Computed values

Compound	Theory	Remark	Valence offset (film less substrate) [eV]	Conduction offset (film less substrate) [eV]	expt.
MgTe$_{2}$(100) (Pa$\bar{3}$)/HfO$_{2}$(100) (Pca2$_{1}$) heterointerface	r²SCAN+rVV10 with HSE06 band edges	-	3.56	-0.735	-
PbTiO$_{3}$(100) (Pm$\bar{3}$m)/YNiSb(100) (F$\bar{4}$3m) heterointerface	r²SCAN+rVV10 with HSE06 band edges	-	-2.56	-0.253	-
CaF$_{2}$(111) (Fm$\bar{3}$m)/BiO$_{2}$(001) (C2/c) heterointerface, lattice match 2	r²SCAN+rVV10 with HSE06 band edges	-	-2.45	4.73	-
NaI(100) (Fm$\bar{3}$m)/Cu$_{2}$HgSiTe$_{4}$(001) (I$\bar{4}$2m) heterointerface	r²SCAN+rVV10 with HSE06 band edges	-	-2.06	1.71	-
SrS(100) (Fm$\bar{3}$m)/Ge$_{2}$Sb$_{2}$Te$_{5}$(0001) (P$\bar{3}$m1) heterointerface	r²SCAN+rVV10 with HSE06 band edges	-	-0.873	2.21	-
ZrO$_{2}$(101) (P4$_{2}$/nmc)/Th$_{2}$N$_{2}$Te(101) (I4/mmm) heterointerface	r²SCAN+rVV10 with HSE06 band edges	-	-3.68	-0.0312	-
SiO$_{2}$(101) (P4$_{1}$2$_{1}$2)/GaS(0001) (P6$_{3}$/mmc) heterointerface	r²SCAN+rVV10 with HSE06 band edges	-	-2.64	2.63	-
LiBr(100) (Fm$\bar{3}$m)/K$_{2}$PaF$_{7}$(11$\bar{1}$) (C2/c) heterointerface	r²SCAN+rVV10 with HSE06 band edges	-	2.99	3.20	-
KF(100) (Fm$\bar{3}$m)/HfZrO$_{4}$(001) (P$\bar{1}$) [baddeleyite (001)] heterointerface	r²SCAN+rVV10 with HSE06 band edges	-	-2.22	0.808	-
TiO$_{2}$(100) (P4$_{2}$/mnm)/MgF$_{2}$(100) (P4$_{2}$/mnm) heterointerface, lattice match 2	r²SCAN+rVV10 with HSE06 band edges	-	2.84	-3.42	-
Fm-3m MgO(100) on Pmn21 Cu2ZnSiS4(010)	r²SCAN+rVV10 with HSE06 band edges	-	-0.719	3.27	-
MgO(100) (Fm$\bar{3}$m)/Ba$_{2}$PdF$_{6}$(100) (Cmce) heterointerface	r²SCAN+rVV10 with HSE06 band edges	-	1.13	3.80	-
SnO$_{2}$(110) (P4$_{2}$/mnm)/AlP(110) (F$\bar{4}$3m) heterointerface	r²SCAN+rVV10 with HSE06 band edges	-	-1.94	-1.35	-
NaCl(100) (Fm$\bar{3}$m)/AgCuS(110) (Cmcm) heterointerface, lattice match 2	r²SCAN+rVV10 with HSE06 band edges	-	-4.12	1.43	-
SrMg$_{2}$N$_{2}$(10$\bar{1}$1) (P$\bar{3}$m1)/CaMg$_{2}$N$_{2}$(10$\bar{1}$1) (P$\bar{3}$m1) heterointerface, lattice match 3	r²SCAN+rVV10 with HSE06 band edges	-	0.103	-0.258	-
SrF$_{2}$(110) (Fm$\bar{3}$m)/Gd$_{2}$Ti$_{2}$O$_{7}$(110) (Fd$\bar{3}$m) heterointerface	r²SCAN+rVV10 with HSE06 band edges	4f levels left out	-2.70	1.88	-
InGaO$_{3}$(0001) (P6$_{3}$/mmc)/La$_{2}$O$_{3}$(0001) (P$\bar{3}$m1) heterointerface	r²SCAN+rVV10 with HSE06 band edges	-	-1.89	-3.86	-
R-3c GaF3(11-20) on P42/mnm MgF2(101)	r²SCAN+rVV10 with HSE06 band edges	-	-0.884	-2.75	-
AlN(10$\bar{1}$0) (P6$_{3}$mc)/BaAu$_{2}$O$_{4}$(100) (I4$_{1}$/a) heterointerface	r²SCAN+rVV10 with HSE06 band edges	-	-0.248	2.39	-
YOF(01$\bar{1}$2) (R$\bar{3}$m)/Bi$_{2}$O$_{2}$Se(101) (I4/mmm) heterointerface, lattice match 3	r²SCAN+rVV10 with HSE06 band edges	-	-2.83	2.88	-
SrHCl(101) (P4/nmm)/InGaZnO$_{4}$(11$\bar{2}$0) (R3m) heterointerface	r²SCAN+rVV10 with HSE06 band edges	-	-0.0305	2.02	-
Fm-3m SrS(100) on R-3m RbYS2(10-14)	r²SCAN+rVV10 with HSE06 band edges	-	-0.158	0.0378	-
KCl(100) (Fm$\bar{3}$m)/LiF(100) (Fm$\bar{3}$m) heterointerface	r²SCAN+rVV10 with HSE06 band edges	-	1.90	-3.36	-
Fm-3m MgO(100) on F-43m GaN(100)	r²SCAN+rVV10 with HSE06 band edges	-	-1.91	1.78	the interface of GaN with MgO: valence band offset = 1.2 eV (GaN's edge is the higher, MBE film, XPS), conduction band offset = 3.3 eV (MgO's edge is the higher, plasma-enhanced MBE film, XPS)